First-principles data

## K3RbMgAs2 in R3m, rhombohedral
HSE06 results
calculated direct band gap: 1.113 eV

## TaWSe2Te2 in P3m1, trigonal, under biaxial strain of +1% in the (0001) plane
N12-SX results
calculated band-gap energy: 0.0 eV